Calculations on a Zr atom occupying a Ti lattice site in barium titanium iron oxide (Ba2TiFeO6) (space group #225) (1 in 4) with DFT (r2SCAN) yield a mean density of states in a window of roughly ±0.4 eV centred on E_F of 0.155 states/eV per atom, a spin polarisation in the vicinity of the Fermi level of 89.07 %, a M_tot per cell of 16 μB and a highest spin moment of any atom of 3.719 μB.